Calculated properties

- amorphous SiO2 with 4.1 OH per nm², etch step (*O)SiF3 + HF(g) + H2O(g) → *OH + H2O(g) + SiF4(g) (HF breaking the last Si-O back bond, with H2O as the proton's relay; once the site has reacted with 2 HF), at a site where one Si atom starts bonded to F at 1.57, F at 1.57, F at 1.57, O at 1.59 Å, 1.45 nm² cell: r2SCAN+rVV10 (remark: this method missed its lab check on barriers; one patch of a glass that a learned potential made; one site of one small amorphous model; the surface is metastable, as it has a lower form) activation barrier relative to the adsorbed state 0.55 eV, apparent activation barrier relative to the separated reactants -1.00 eV, reverse activation energy from an intermediate 0.19 eV, overall energy barrier, desorption included (largest energy rise from any state to any later state) 1.48 eV
- clean Si(001)-(2×1) apart from the reaction site, reaction Br* + H* → HBr(g) (recombinative desorption) at the two atoms of one dimer (Ge-Br and Ge-H), 2.36 nm² supercell: HSE06-D3(BJ)//r2SCAN+rVV10 (remark: r2SCAN+rVV10 missed its lab check on barriers; no saddle was found) ΔE‡ 2.17 eV
- β-Si3N4(0001) surface with 6.0 NH2 groups and 6.0 NH groups per nm², etch step (*N)2(*NH)SiH + HF(g) + H2O(g) → (*N)2(*NH)SiF + H2(g) + H2O(g) (HF replacing H, with H2O as the proton's relay), cell area 1.50 nm²: HSE06-D3(BJ)//r2SCAN+rVV10 with a ωB97M-V cluster correction (remark: r2SCAN+rVV10 missed its lab check on barriers; a higher saddle may lie on the way) activation barrier relative to the adsorbed reactants 2.18 eV, transition state energy E_TS referenced to the free reactants 0.97 eV, E_a,rev (from adsorbed products) 2.98 eV
- Si(111) with one Cl on each top Si atom, etch step (*Si)3SiCl + Cl(g) → (*Si)2SiCl2 + *Si• (Cl• breaking the Si-Si back bond), 1.15 nm² supercell: r2SCAN+rVV10 (remark: this method missed its lab check on barriers; its electronic state is in doubt; semilocal DFT tends to lower or remove radicals' barriers; the etchant has already bound at the start; the saddle may be that of another motion) activation barrier relative to the initial state 0.18 eV, largest cumulative energy rise between any state and a later one on the reaction pathway 0.18 eV